First-principles data

bare WC(0001), ending in W versus amorphous SiO2 with 4.1 OH per nm², initial uptake of tricarbonyl(trimethylenemethane)ruthenium with no inhibitor, partial pressure of the precursor: 10 Pa by transition-state theory on r²SCAN+rVV10 (no better than guessing on published processes) (remark: this method missed its lab check on sticking probabilities; first steps on ideal surfaces, not a film's selectivity; one patch of a glass that a learned potential made; the reference surface relaxed to a lower form; the slab has a lower form; this approach missed its lab check on selectivity; uptake on WC(0001) may be too high) → log₁₀ of the uptake selectivity ratio, WC(0001) over SiO₂, at 150 °C 7.6